Relaxed structures from a DFT study of these cases:
- interstitial O in LaSi2 (I41/amd)
- interstitial O next to a vacancy of La in LaSi2 (I41/amd)
- interstitial O next to a vacancy of Si in LaSi2 (I41/amd)

They can include metastable forms and reference structures, such as a clean host or a free molecule. Learned potentials proposed many of the starting structures, and made any amorphous part.

A periodic cell (La72OSi144), relaxed in r2SCAN:
217
Lattice="13.1152 -13.1152 0 -13.1152 -13.1152 0 0 -13.1152 -13.7244" pbc="T T T"
La -6.553 -28.416 -13.721
La -10.924 -24.04 -13.709
La -6.551 -24.04 -13.721
La 2.191 -19.678 -13.709
La 6.564 -19.677 -13.721
Si 0.001 -34.974 -12.555
Si -4.373 -30.603 -12.553
Si -0.006 -30.605 -12.563
Si 4.381 -30.615 -12.57
Si -4.373 -26.23 -12.553
Si -0.006 -26.227 -12.563
Si 4.381 -26.217 -12.57
Si 8.748 -26.23 -12.56
Si -8.739 -21.857 -12.555
Si -4.368 -21.856 -12.557
Si 0.001 -21.858 -12.555
Si 4.376 -21.86 -12.555
Si 8.747 -21.861 -12.557
Si -4.367 -17.488 -12.56
Si -0.001 -17.491 -12.553
Si -0.001 -13.111 -12.553
Si -8.743 -26.22 -12.542
Si 4.373 -17.497 -12.542
Si -0.003 -37.157 -11.457
Si -4.368 -32.789 -11.46
Si -0.001 -32.789 -11.461
Si 4.379 -32.794 -11.464
Si -8.737 -28.416 -11.46
Si -4.367 -28.416 -11.458
Si -0.006 -28.416 -11.477
Si 4.378 -28.416 -11.51
Si 8.75 -28.416 -11.468
Si -8.738 -24.035 -11.454
Si -4.368 -24.043 -11.46
Si -0.001 -24.043 -11.461
Si 4.379 -24.038 -11.464
Si 8.749 -24.043 -11.462
Si -4.366 -19.674 -11.462
Si -0.003 -19.676 -11.457
Si 4.377 -19.682 -11.454
Si 0.002 -15.301 -11.464
La -2.184 -30.6 -10.293
La 2.195 -30.609 -10.321
La -6.558 -26.227 -10.291
La -2.184 -26.232 -10.293
La 2.195 -26.224 -10.321
La 6.57 -26.223 -10.302
La -10.929 -21.856 -10.291
La -6.553 -21.854 -10.293
La -2.187 -21.86 -10.292
La 2.186 -21.862 -10.291
La 6.562 -21.863 -10.293
La 10.929 -21.857 -10.292
La -6.545 -17.494 -10.302
La -2.185 -17.488 -10.292
La 2.183 -17.491 -10.291
La 6.557 -17.49 -10.291
La -2.185 -13.114 -10.292
La 2.183 -13.111 -10.291
Si 0.045 -28.416 -9.153
Si 4.432 -28.416 -9.186
Si 0 -32.782 -9.128
Si -4.376 -28.416 -9.124
Si 0 -24.051 -9.128
Si -8.746 -24.039 -9.121
Si -4.37 -24.042 -9.125
Si 4.373 -24.048 -9.126
Si 8.748 -24.044 -9.126
Si -8.742 -19.67 -9.126
Si -4.367 -19.673 -9.126
Si -0.002 -19.676 -9.123
Si 4.369 -19.678 -9.121
Si 8.745 -19.675 -9.125
Si -4.375 -15.301 -9.131
Si 0 -15.301 -9.13
Si 4.364 -15.301 -9.126
Si -0.002 -10.926 -9.123
Si 2.326 -28.416 -8.15
Si -2.182 -28.416 -8.033
Si -2.185 -24.051 -8.031
Si 2.186 -24.059 -8.031
Si -6.561 -24.038 -8.031
Si 6.562 -24.046 -8.031
Si -10.93 -19.658 -8.031
Si -6.553 -19.671 -8.031
Si -2.186 -19.677 -8.027
Si 2.182 -19.679 -8.029
Si 6.554 -19.679 -8.031
Si 10.93 -19.666 -8.031
Si -6.545 -15.301 -8.03
Si -2.188 -15.301 -8.032
Si 2.182 -15.301 -8.03
Si 6.549 -15.301 -8.027
Si -2.186 -10.925 -8.027
Si 2.182 -10.923 -8.029
La -4.408 -26.219 -6.867
La 4.389 -26.233 -6.867
La -8.741 -21.855 -6.862
La -4.37 -21.861 -6.861
La -0.001 -21.862 -6.863
La 4.374 -21.862 -6.862
La 8.746 -21.856 -6.861
La -8.726 -17.484 -6.867
La -4.367 -17.487 -6.863
La -0.003 -17.489 -6.865
La 4.361 -17.492 -6.864
La 8.707 -17.498 -6.867
La -4.367 -13.116 -6.863
La -0.003 -13.113 -6.865
La 4.361 -13.11 -6.864
La -0.001 -8.74 -6.863
La 0.009 -30.57 -6.832
La 0.009 -26.262 -6.832
O 0.646 -28.416 -5.817
Si -2.399 -28.416 -5.706
Si 2.348 -28.416 -5.737
Si -2.186 -24.063 -5.696
Si -6.565 -24.039 -5.695
Si 2.204 -24.029 -5.697
Si 6.566 -24.044 -5.695
Si -10.911 -19.688 -5.697
Si -6.549 -19.674 -5.695
Si -2.184 -19.674 -5.692
Si 2.182 -19.681 -5.694
Si 6.55 -19.678 -5.695
Si 10.929 -19.654 -5.696
Si -6.551 -15.301 -5.692
Si -2.185 -15.301 -5.695
Si 2.178 -15.301 -5.694
Si 6.524 -15.301 -5.692
Si -2.184 -10.928 -5.692
Si 2.182 -10.921 -5.694
Si -2.195 -26.256 -4.603
Si -6.555 -21.857 -4.598
Si -2.183 -21.866 -4.603
Si 2.188 -21.865 -4.591
Si 6.56 -21.86 -4.598
Si -6.55 -17.486 -4.599
Si -2.185 -17.486 -4.6
Si 2.181 -17.49 -4.603
Si 6.541 -17.492 -4.602
Si 10.921 -17.461 -4.603
Si -6.55 -13.116 -4.599
Si -2.185 -13.116 -4.6
Si 2.181 -13.112 -4.603
Si 6.541 -13.11 -4.602
Si -2.183 -8.736 -4.603
Si 2.188 -8.737 -4.591
Si 2.268 -26.176 -4.549
Si -10.847 -17.541 -4.549
La -0.014 -28.416 -3.472
La -4.374 -24.044 -3.434
La 0.004 -24.048 -3.429
La 4.384 -24.044 -3.426
La -8.731 -19.673 -3.426
La -4.368 -19.675 -3.431
La -0.001 -19.678 -3.43
La 4.367 -19.681 -3.432
La 8.741 -19.673 -3.434
La -8.753 -15.301 -3.428
La -4.37 -15.301 -3.431
La -0.004 -15.301 -3.433
La 4.359 -15.301 -3.433
La 8.693 -15.301 -3.413
La -4.368 -10.927 -3.431
La -0.001 -10.924 -3.43
La 4.367 -10.921 -3.432
La 0.004 -6.554 -3.429
Si -2.185 -21.862 -2.267
Si 2.184 -21.866 -2.256
Si -6.552 -17.49 -2.261
Si -2.189 -17.489 -2.265
Si 2.181 -17.492 -2.267
Si 6.551 -17.494 -2.266
Si -6.552 -13.112 -2.261
Si -2.189 -13.113 -2.265
Si 2.181 -13.11 -2.267
Si 6.551 -13.108 -2.266
Si 10.926 -13.12 -2.262
Si -6.55 -8.739 -2.261
Si -2.185 -8.74 -2.267
Si 2.184 -8.736 -2.256
Si 6.565 -8.748 -2.261
Si -2.189 -4.367 -2.262
Si -10.906 -13.106 -2.225
Si 2.209 -4.381 -2.225
Si 0.009 -26.236 -1.167
Si -4.367 -21.859 -1.169
Si -0.003 -21.864 -1.168
Si 4.375 -21.858 -1.165
Si -4.37 -17.488 -1.165
Si -0.004 -17.489 -1.172
Si 4.369 -17.491 -1.177
Si 8.741 -17.492 -1.17
Si -4.37 -13.114 -1.165
Si -0.004 -13.113 -1.172
Si 4.369 -13.111 -1.177
Si 8.741 -13.11 -1.17
Si -4.367 -8.743 -1.169
Si -0.003 -8.738 -1.168
Si 4.375 -8.744 -1.165
Si 0.009 -4.366 -1.167
Si -8.728 -17.489 -1.147
Si -8.728 -13.113 -1.147
La -2.186 -19.676 -0.003
La 2.187 -19.676 -0.001
La -10.926 -15.301 0
La -2.19 -15.301 -0.007
La 2.182 -15.301 -0.012
La 6.562 -15.301 -0.011
La 10.927 -15.301 -0.003
La -2.186 -10.926 -0.003
La 2.187 -10.926 -0.001
La 6.564 -10.926 -0.002
La 10.931 -10.931 -0.002
La -6.551 -6.561 -0.002
La -2.184 -6.556 -0.002

A periodic cell (La71OSi144), relaxed in r2SCAN:
216
Lattice="13.1152 -13.1152 0 -13.1152 -13.1152 0 0 -13.1152 -13.7244" pbc="T T T"
La -2.172 -37.116 -13.723
La -6.561 -32.776 -13.723
La -10.925 -28.415 -13.722
La -6.561 -28.411 -13.72
La -2.184 -28.412 -13.721
La 2.185 -28.415 -13.722
La -6.551 -19.685 -13.721
La -2.181 -19.695 -13.714
Si 0.008 -34.979 -12.55
Si -4.37 -30.594 -12.555
Si 0.003 -30.594 -12.554
Si 4.376 -30.599 -12.56
Si 8.769 -26.266 -12.569
Si -8.738 -26.228 -12.562
Si -4.37 -26.229 -12.553
Si 0.001 -26.233 -12.558
Si 4.373 -26.232 -12.559
Si -8.738 -21.857 -12.555
Si -4.37 -21.861 -12.552
Si 0.002 -21.852 -12.552
Si 4.368 -21.857 -12.555
Si 8.742 -21.868 -12.556
Si -0.008 -17.465 -12.559
Si 4.376 -17.483 -12.559
Si -0.009 -13.142 -12.562
Si -4.364 -17.602 -12.44
Si -4.37 -32.783 -11.463
Si 0.003 -32.785 -11.464
Si 4.373 -32.785 -11.46
Si -8.748 -28.413 -11.464
Si 0 -28.413 -11.454
Si 4.375 -28.415 -11.454
Si -13.108 -24.072 -11.473
Si 8.741 -24.084 -11.482
Si -8.737 -24.046 -11.46
Si -4.369 -24.039 -11.456
Si 0 -24.048 -11.462
Si 4.367 -24.048 -11.462
Si 4.373 -19.671 -11.465
Si 0.006 -19.65 -11.469
Si -4.305 -15.346 -11.46
Si -0.066 -15.305 -11.474
Si -4.371 -28.414 -11.448
Si -4.37 -19.711 -11.407
La -2.183 -30.596 -10.288
La 2.183 -30.6 -10.29
La -6.554 -26.231 -10.29
La -2.185 -26.232 -10.289
La 2.182 -26.23 -10.29
La 6.553 -26.24 -10.302
La -10.923 -21.861 -10.292
La -6.563 -21.865 -10.283
La -2.177 -21.864 -10.288
La 2.185 -21.862 -10.292
La 6.556 -21.862 -10.295
La 10.932 -21.867 -10.301
La -6.571 -17.491 -10.273
La -2.175 -17.479 -10.299
La 2.197 -17.485 -10.297
La 6.559 -17.483 -10.29
La -2.184 -13.143 -10.33
La 2.195 -13.119 -10.298
Si 0.023 -15.302 -9.15
Si 0.007 -32.794 -9.131
Si -4.369 -28.416 -9.112
Si -0.002 -28.41 -9.118
Si 4.362 -28.415 -9.119
Si 4.371 -24.053 -9.125
Si 8.74 -24.059 -9.146
Si -8.742 -24.05 -9.123
Si -4.37 -24.046 -9.12
Si 0.002 -24.048 -9.126
Si -8.751 -19.674 -9.121
Si -4.374 -19.673 -9.084
Si 0.012 -19.674 -9.132
Si 4.368 -19.679 -9.131
Si 8.744 -19.68 -9.129
Si -4.389 -15.3 -9.139
Si 4.379 -15.297 -9.125
Si 0.005 -10.939 -9.138
Si -2.182 -28.413 -8.009
Si 2.175 -28.417 -8.017
Si 6.556 -24.051 -8.038
Si -6.555 -24.047 -8.025
Si -2.184 -24.042 -8.03
Si 2.182 -24.049 -8.027
Si -10.931 -19.677 -8.027
Si -6.573 -19.674 -8.019
Si -2.172 -19.667 -8.026
Si 2.189 -19.674 -8.035
Si 6.552 -19.675 -8.041
Si 10.939 -19.679 -8.044
Si -6.571 -15.297 -8.02
Si -2.184 -15.298 -8.048
Si 2.2 -15.303 -8.026
Si 6.562 -15.299 -8.018
Si -2.186 -10.944 -8.047
Si 2.191 -10.939 -8.034
La -0.002 -30.609 -6.865
La 4.362 -26.229 -6.852
La -8.747 -21.863 -6.861
La -4.372 -21.853 -6.856
La 0.004 -21.857 -6.865
La 4.369 -21.866 -6.867
La 8.743 -21.872 -6.874
La -8.755 -17.488 -6.853
La -4.375 -17.477 -6.861
La 0.006 -17.483 -6.871
La 4.375 -17.494 -6.872
La -4.375 -13.119 -6.869
La 0.006 -13.122 -6.873
La 4.381 -13.116 -6.854
La 0.003 -8.757 -6.871
La -4.364 -26.222 -6.847
La -0.007 -26.227 -6.845
La 8.748 -17.491 -6.848
Si -2.19 -28.418 -5.671
Si 2.167 -28.411 -5.679
Si -6.559 -24.037 -5.692
Si -2.18 -24.03 -5.698
Si 2.181 -24.046 -5.69
Si 6.558 -24.048 -5.702
Si -10.936 -19.678 -5.692
Si -6.563 -19.666 -5.688
Si -2.181 -19.663 -5.695
Si 2.183 -19.674 -5.702
Si 6.56 -19.688 -5.711
Si 10.925 -19.698 -5.715
Si -6.566 -15.296 -5.687
Si -2.183 -15.297 -5.712
Si 2.196 -15.298 -5.691
Si 6.579 -15.308 -5.678
Si -2.186 -10.938 -5.71
Si 2.185 -10.936 -5.698
Si -2.19 -26.2 -4.57
Si 2.177 -26.224 -4.582
Si 2.181 -21.865 -4.603
Si 6.559 -21.863 -4.602
Si -6.565 -21.848 -4.598
Si -2.178 -21.844 -4.599
Si -10.945 -17.489 -4.592
Si -6.564 -17.48 -4.593
Si -2.182 -17.479 -4.605
Si 2.194 -17.486 -4.607
Si 6.551 -17.513 -4.622
Si 10.937 -17.523 -4.616
Si -6.561 -13.113 -4.595
Si -2.184 -13.115 -4.608
Si 2.19 -13.115 -4.595
Si 6.566 -13.104 -4.593
Si -2.185 -8.755 -4.605
Si 2.188 -8.753 -4.603
La -0.026 -28.417 -3.393
La -4.369 -23.98 -3.449
La -0.002 -24.028 -3.425
La 4.369 -24.045 -3.432
La -8.754 -19.668 -3.431
La -4.371 -19.653 -3.432
La 0.007 -19.664 -3.433
La 4.367 -19.69 -3.441
La 8.741 -19.663 -3.422
La -8.757 -15.299 -3.426
La -4.369 -15.296 -3.435
La 0 -15.299 -3.438
La 4.379 -15.306 -3.428
La -4.37 -10.93 -3.434
La 0 -10.936 -3.435
La 4.373 -10.925 -3.43
La -0.004 -6.581 -3.432
La 8.77 -15.277 -3.331
Si 2.187 -21.857 -2.265
Si -2.181 -21.843 -2.26
Si 6.499 -17.594 -2.305
Si -6.563 -17.478 -2.258
Si -2.182 -17.479 -2.267
Si 2.184 -17.488 -2.272
Si -6.556 -13.116 -2.26
Si -2.187 -13.115 -2.271
Si 2.191 -13.119 -2.259
Si 6.61 -13.101 -2.254
Si -6.555 -8.752 -2.263
Si 2.183 -8.75 -2.265
Si -2.186 -8.746 -2.263
Si 6.554 -8.722 -2.261
Si -2.128 -4.421 -2.307
Si 2.151 -4.38 -2.257
Si 10.913 -13.173 -2.238
Si -10.966 -13.112 -2.246
Si -0.038 -26.225 -1.159
Si 4.373 -21.862 -1.168
Si -4.371 -21.813 -1.167
Si 0.007 -21.841 -1.163
Si -8.764 -17.485 -1.171
Si -4.369 -17.476 -1.168
Si 0.003 -17.481 -1.167
Si 4.349 -17.508 -1.17
Si -8.756 -13.112 -1.173
Si -4.367 -13.114 -1.168
Si -0.004 -13.117 -1.171
Si 4.398 -13.112 -1.171
Si 8.776 -12.88 -1.16
Si 0.002 -8.758 -1.165
Si -4.37 -8.745 -1.166
Si 4.367 -8.736 -1.168
Si -0.011 -4.373 -1.158
Si 8.814 -17.565 -1.095
O 8.656 -15.904 -1.054
La -2.18 -19.662 0.001
La 2.187 -19.673 0.001
La 6.589 -15.316 -0.04
La -10.918 -10.918 0.001
La -6.554 -10.931 0.001
La -2.186 -10.931 0
La 2.187 -10.933 -0.002
La 6.538 -10.885 -0.001
La 2.195 -6.571 0

A periodic cell (La72OSi143), relaxed in r2SCAN:
216
Lattice="13.1152 -13.1152 0 -13.1152 -13.1152 0 0 -13.1152 -13.7244" pbc="T T T"
La 2.193 -32.786 -13.722
La 2.193 -28.418 -13.722
La 6.56 -28.414 -13.71
La -10.93 -24.044 -13.723
La 2.185 -24.045 -13.723
La -6.555 -19.675 -13.71
La 2.188 -19.681 -13.709
La -2.181 -19.641 -13.712
La -2.181 -15.333 -13.712
La 2.188 -15.293 -13.709
Si 0.002 -34.979 -12.562
Si -4.38 -30.602 -12.572
Si -0.001 -30.602 -12.557
Si -8.746 -26.222 -12.554
Si -4.377 -26.215 -12.57
Si 0.002 -26.225 -12.562
Si 4.369 -26.232 -12.552
Si 8.752 -26.249 -12.557
Si -8.746 -21.857 -12.552
Si 4.369 -21.867 -12.554
Si 8.739 -21.874 -12.57
Si -4.363 -21.84 -12.557
Si -0.002 -21.849 -12.552
Si -0.002 -13.125 -12.552
Si 4.374 -30.602 -12.546
Si -4.396 -17.487 -12.54
Si 0.032 -17.487 -12.512
Si 4.358 -17.487 -12.548
Si -0.006 -37.165 -11.465
Si -4.375 -32.8 -11.494
Si -0.001 -32.793 -11.462
Si 4.372 -32.787 -11.453
Si -8.743 -28.41 -11.461
Si -4.375 -28.404 -11.494
Si -0.001 -28.412 -11.462
Si 4.372 -28.417 -11.453
Si 4.366 -24.052 -11.457
Si 8.745 -24.061 -11.471
Si -8.75 -24.037 -11.457
Si -4.37 -24.028 -11.471
Si -0.006 -24.039 -11.465
Si -4.363 -19.659 -11.452
Si 4.372 -19.679 -11.461
Si -4.363 -15.315 -11.452
Si 0 -19.668 -11.447
Si 0 -15.306 -11.447
La -2.192 -30.602 -10.303
La 2.182 -30.602 -10.286
La -6.563 -26.219 -10.302
La -2.192 -26.222 -10.316
La 2.181 -26.238 -10.289
La 6.56 -26.234 -10.293
La -10.935 -21.851 -10.289
La -6.555 -21.855 -10.293
La -2.186 -21.857 -10.289
La 2.183 -21.865 -10.287
La 6.552 -21.87 -10.302
La 10.923 -21.867 -10.316
La -6.564 -17.487 -10.269
La -2.185 -17.487 -10.278
La 2.2 -17.487 -10.261
La 6.553 -17.487 -10.307
La -2.186 -13.116 -10.289
La 2.183 -13.109 -10.287
Si -4.395 -28.406 -9.168
Si 8.72 -19.683 -9.168
Si -0.014 -32.767 -9.121
Si -0.014 -28.437 -9.121
Si 4.37 -28.414 -9.117
Si 0 -24.051 -9.128
Si 4.368 -24.051 -9.12
Si -8.747 -24.038 -9.12
Si -4.376 -24.041 -9.135
Si 8.74 -24.048 -9.135
Si -8.745 -19.675 -9.117
Si -4.374 -19.677 -9.117
Si 0.006 -19.676 -9.114
Si 4.368 -19.678 -9.125
Si -4.374 -15.297 -9.117
Si 0.006 -15.298 -9.114
Si 4.368 -15.296 -9.125
Si 0 -10.923 -9.128
Si -2.22 -28.399 -8.083
Si 10.895 -19.69 -8.083
Si 2.182 -28.428 -8.027
Si -2.189 -24.055 -8.036
Si 2.182 -24.053 -8.023
Si 6.552 -24.052 -8.03
Si -6.563 -24.037 -8.03
Si -10.933 -19.661 -8.027
Si -6.555 -19.68 -8.022
Si -2.184 -19.677 -8.024
Si 2.189 -19.68 -8.018
Si 6.547 -19.681 -8.042
Si -6.555 -15.294 -8.022
Si -2.184 -15.297 -8.024
Si 2.189 -15.293 -8.018
Si 6.547 -15.293 -8.042
Si -2.189 -10.919 -8.036
Si 2.182 -10.92 -8.023
La -4.387 -26.235 -6.879
La -0.009 -26.24 -6.868
La 4.371 -26.233 -6.853
La -8.744 -21.856 -6.853
La -4.369 -21.87 -6.859
La 0 -21.868 -6.86
La 4.367 -21.864 -6.858
La 8.728 -21.854 -6.879
La -8.702 -17.487 -6.869
La -4.361 -17.487 -6.855
La 0.004 -17.487 -6.851
La 4.368 -17.487 -6.857
La 8.717 -17.487 -6.938
La -4.369 -13.104 -6.859
La 0 -13.105 -6.86
La 4.367 -13.11 -6.858
La -0.009 -8.733 -6.868
La -0.047 -30.602 -6.752
Si -2.287 -28.412 -5.752
Si 10.828 -19.677 -5.752
Si 2.182 -28.445 -5.688
Si -6.558 -24.054 -5.692
Si -2.191 -24.067 -5.7
Si 2.179 -24.057 -5.686
Si 6.557 -24.035 -5.692
Si -6.548 -19.678 -5.686
Si -2.181 -19.68 -5.688
Si 2.187 -19.675 -5.684
Si 6.541 -19.669 -5.706
Si -10.933 -19.644 -5.688
Si -6.548 -15.296 -5.686
Si -2.181 -15.294 -5.688
Si 2.187 -15.299 -5.684
Si 6.541 -15.304 -5.706
Si -2.191 -10.907 -5.7
Si 2.179 -10.916 -5.686
Si 2.179 -26.254 -4.594
Si -2.203 -26.236 -4.618
Si -6.552 -21.868 -4.595
Si -2.184 -21.874 -4.603
Si 2.184 -21.864 -4.596
Si 6.556 -21.847 -4.599
Si -10.737 -17.487 -4.573
Si -6.53 -17.487 -4.595
Si -2.181 -17.487 -4.598
Si 2.188 -17.487 -4.59
Si 6.561 -17.487 -4.601
Si 10.724 -17.487 -4.573
Si -6.552 -13.105 -4.595
Si -2.184 -13.099 -4.603
Si 2.184 -13.11 -4.596
Si 6.556 -13.127 -4.599
Si -2.203 -8.738 -4.618
Si 2.179 -8.72 -4.594
O 12.406 -17.487 -4.325
La 0.014 -28.444 -3.454
La 0.014 -6.53 -3.454
La -4.372 -24.061 -3.432
La -0.004 -24.058 -3.428
La 4.369 -24.045 -3.428
La -8.72 -19.684 -3.421
La -4.365 -19.68 -3.431
La 0.005 -19.677 -3.426
La 4.381 -19.667 -3.425
La 8.698 -19.663 -3.446
La -8.72 -15.29 -3.421
La -4.365 -15.294 -3.431
La 0.005 -15.296 -3.426
La 4.381 -15.307 -3.425
La 8.698 -15.311 -3.446
La -4.372 -10.912 -3.432
La -0.004 -10.916 -3.428
La 4.369 -10.929 -3.428
Si -2.182 -21.875 -2.267
Si 2.188 -21.861 -2.262
Si -6.571 -17.487 -2.261
Si -2.179 -17.487 -2.262
Si 2.205 -17.487 -2.253
Si 6.609 -17.487 -2.254
Si 10.927 -13.198 -2.276
Si -10.934 -13.118 -2.258
Si -6.557 -13.106 -2.26
Si -2.182 -13.099 -2.267
Si 2.188 -13.113 -2.262
Si 6.555 -13.118 -2.259
Si 6.558 -8.753 -2.26
Si -6.56 -8.74 -2.259
Si -2.188 -8.661 -2.276
Si 2.181 -8.741 -2.258
Si 2.154 -4.372 -2.245
Si -0.006 -26.24 -1.162
Si -4.369 -21.868 -1.176
Si 0.002 -21.864 -1.173
Si 4.372 -21.855 -1.163
Si -8.78 -17.487 -1.156
Si -4.369 -17.487 -1.181
Si 0.007 -17.487 -1.167
Si 4.414 -17.487 -1.156
Si 8.822 -17.487 -1.157
Si -8.747 -13.109 -1.165
Si -4.369 -13.105 -1.176
Si 0.002 -13.109 -1.173
Si 4.372 -13.118 -1.163
Si 8.745 -13.126 -1.167
Si 4.368 -8.75 -1.165
Si -4.37 -8.732 -1.167
Si -0.006 -8.733 -1.162
Si -0.053 -4.372 -1.108
La -2.181 -19.679 -0.009
La -6.568 -15.299 -0.006
La -2.181 -15.295 -0.009
La 10.93 -10.955 -0.015
La -6.56 -10.92 0
La -2.185 -10.904 -0.015
La 6.555 -10.939 0
La 6.547 -6.56 -0.006

A periodic cell (La72OSi143), relaxed in r2SCAN:
216
Lattice="13.1152 -13.1152 0 -13.1152 -13.1152 0 0 -13.1152 -13.7244" pbc="T T T"
La 6.567 -28.409 -13.708
La 10.925 -28.413 -13.722
La 2.192 -24.049 -13.723
La 6.562 -24.049 -13.722
La -6.543 -19.673 -13.71
La -2.189 -19.69 -13.678
La 2.23 -19.725 -13.689
Si -0.002 -34.969 -12.567
Si -4.38 -30.6 -12.567
Si 0.002 -30.599 -12.569
Si 4.385 -30.598 -12.552
Si -8.774 -26.243 -12.565
Si -4.38 -26.229 -12.568
Si 0.001 -26.222 -12.564
Si 4.376 -26.226 -12.555
Si -8.74 -21.858 -12.556
Si -4.375 -21.856 -12.55
Si 0.004 -21.872 -12.552
Si 8.74 -21.858 -12.557
Si 4.342 -17.495 -12.553
Si -0.013 -13.129 -12.563
Si 8.746 -26.237 -12.545
Si 4.379 -21.871 -12.549
Si -4.395 -17.485 -12.528
Si 0.007 -17.634 -12.437
Si -0.006 -37.159 -11.47
Si -4.374 -32.785 -11.469
Si 0.002 -32.782 -11.475
Si 4.378 -32.788 -11.464
Si -4.379 -28.415 -11.477
Si 0.002 -28.413 -11.476
Si 4.376 -28.411 -11.46
Si -8.746 -24.051 -11.468
Si 8.744 -24.05 -11.459
Si -4.371 -24.045 -11.468
Si -0.001 -24.037 -11.458
Si 4.378 -24.048 -11.452
Si -0.013 -15.349 -11.451
Si 4.335 -15.308 -11.474
Si -4.37 -19.666 -11.445
Si 0.012 -19.736 -11.399
Si 4.382 -19.682 -11.446
Si -4.374 -15.311 -11.439
La -2.188 -30.598 -10.311
La 2.189 -30.599 -10.307
La -6.57 -26.234 -10.307
La -2.188 -26.226 -10.311
La 2.188 -26.226 -10.3
La 6.558 -26.224 -10.284
La -10.928 -21.862 -10.302
La -6.557 -21.865 -10.291
La -2.19 -21.869 -10.283
La 2.198 -21.874 -10.276
La 6.563 -21.861 -10.289
La 10.928 -21.856 -10.302
La -6.569 -17.486 -10.268
La -2.198 -17.498 -10.258
La 2.196 -17.502 -10.251
La 6.552 -17.486 -10.304
La -2.187 -13.116 -10.288
La 2.17 -13.123 -10.302
Si 0.002 -32.787 -9.142
Si -4.377 -28.417 -9.142
Si 0.005 -28.418 -9.142
Si 4.375 -28.411 -9.126
Si -8.747 -24.055 -9.132
Si -4.375 -24.054 -9.133
Si 0.002 -24.05 -9.121
Si 4.379 -24.046 -9.115
Si 8.745 -24.042 -9.124
Si -8.736 -19.683 -9.132
Si -4.382 -19.682 -9.111
Si 0.004 -19.682 -9.074
Si 4.383 -19.678 -9.109
Si 8.742 -19.664 -9.135
Si -4.378 -15.297 -9.109
Si 0.004 -15.301 -9.118
Si 4.367 -15.302 -9.135
Si -0.003 -10.931 -9.135
Si -2.185 -28.402 -8.059
Si -10.919 -19.676 -8.056
Si 10.93 -19.675 -8.05
Si 2.192 -28.412 -8.043
Si -6.557 -24.057 -8.034
Si -2.188 -24.052 -8.03
Si 2.191 -24.05 -8.022
Si 6.562 -24.041 -8.018
Si -6.56 -19.684 -8.024
Si -2.196 -19.683 -8.014
Si 2.201 -19.684 -8.007
Si 6.566 -19.669 -8.026
Si -6.561 -15.295 -8.017
Si -2.184 -15.296 -8.021
Si 2.188 -15.296 -8.022
Si 6.555 -15.302 -8.041
Si -2.185 -10.922 -8.027
Si 2.182 -10.93 -8.036
La 0.002 -30.601 -6.882
La -4.37 -26.241 -6.875
La 0 -26.237 -6.875
La 4.375 -26.229 -6.856
La -8.737 -21.871 -6.869
La -4.373 -21.873 -6.861
La 0.002 -21.869 -6.85
La 8.75 -21.845 -6.869
La -8.733 -17.495 -6.874
La 4.378 -17.484 -6.853
La 8.754 -17.48 -6.875
La -4.373 -13.106 -6.853
La 0 -13.108 -6.858
La 4.375 -13.12 -6.862
La -0.002 -8.737 -6.877
La 4.384 -21.86 -6.848
La -4.374 -17.488 -6.849
La 0.003 -17.483 -6.846
Si -2.182 -28.499 -5.722
Si 2.195 -28.436 -5.708
Si -6.553 -24.062 -5.696
Si -2.191 -24.07 -5.696
Si 2.191 -24.05 -5.688
Si 6.565 -24.034 -5.681
Si -10.92 -19.688 -5.726
Si -6.558 -19.681 -5.691
Si -2.188 -19.672 -5.683
Si 2.196 -19.669 -5.678
Si 6.568 -19.657 -5.69
Si 10.934 -19.578 -5.711
Si -6.561 -15.299 -5.683
Si -2.187 -15.296 -5.687
Si 2.192 -15.295 -5.687
Si 6.564 -15.306 -5.702
Si -2.184 -10.897 -5.691
Si 2.185 -10.924 -5.699
Si -2.185 -26.275 -4.628
Si 2.177 -26.24 -4.604
Si -6.55 -21.874 -4.603
Si -2.192 -21.861 -4.604
Si 2.196 -21.856 -4.594
Si 6.576 -21.839 -4.593
Si -10.915 -17.52 -4.639
Si -6.565 -17.49 -4.599
Si -2.188 -17.482 -4.593
Si 2.194 -17.48 -4.588
Si 6.566 -17.479 -4.582
Si -6.559 -13.111 -4.592
Si -2.186 -13.103 -4.603
Si 2.189 -13.11 -4.597
Si 6.57 -13.131 -4.597
Si -2.185 -8.686 -4.627
Si 2.194 -8.743 -4.605
Si 10.949 -17.476 -4.517
La -0.006 -24.012 -3.452
La 0.031 -6.579 -3.465
La 0.02 -28.389 -3.445
La -4.37 -24.055 -3.431
La 4.375 -24.042 -3.424
La -8.748 -19.693 -3.435
La -4.38 -19.672 -3.43
La 0.004 -19.663 -3.43
La 4.394 -19.663 -3.423
La 8.741 -19.654 -3.435
La -8.757 -15.314 -3.432
La -4.379 -15.299 -3.429
La 0.004 -15.295 -3.431
La 4.392 -15.302 -3.428
La 8.727 -15.301 -3.443
La -4.364 -10.911 -3.428
La 0 -10.913 -3.432
La 4.378 -10.938 -3.433
Si 2.155 -26.233 -2.262
Si -2.192 -21.853 -2.268
Si 2.192 -21.847 -2.259
Si -6.582 -17.494 -2.264
Si -2.189 -17.483 -2.258
Si 2.211 -17.48 -2.253
Si 10.935 -13.15 -2.28
Si -6.57 -13.118 -2.258
Si -2.185 -13.103 -2.267
Si 2.191 -13.114 -2.262
Si 6.566 -13.117 -2.259
Si 2.192 -8.76 -2.262
Si 6.559 -8.751 -2.267
Si -6.546 -8.738 -2.257
Si -2.179 -8.68 -2.278
Si 2.197 -4.476 -2.302
Si 6.636 -17.483 -2.24
Si -0.017 -26.056 -1.165
Si -4.375 -21.856 -1.17
Si 4.384 -21.852 -1.167
Si -0.003 -21.834 -1.178
Si -8.765 -17.513 -1.162
Si -4.385 -17.485 -1.176
Si 0.006 -17.479 -1.179
Si 4.428 -17.483 -1.162
Si -8.776 -13.129 -1.172
Si -4.375 -13.112 -1.177
Si 0.002 -13.11 -1.175
Si 4.381 -13.117 -1.167
Si 8.752 -13.117 -1.16
Si 4.378 -8.762 -1.164
Si -4.364 -8.736 -1.164
Si 0.007 -8.737 -1.168
O -0.244 -2.942 -1.207
Si 8.853 -17.482 -1.144
Si -0.033 -4.616 -1.111
La 2.064 -2.235 -0.057
La -2.2 -24.024 -0.006
La 2.187 -24.02 -0.001
La -2.19 -19.666 -0.006
La 2.2 -19.663 -0.002
La -6.579 -15.307 -0.003
La -2.189 -15.294 -0.009
La 2.2 -15.299 -0.002
La -6.563 -10.931 -0.003
La -2.184 -10.913 -0.013
La 6.551 -6.563 0
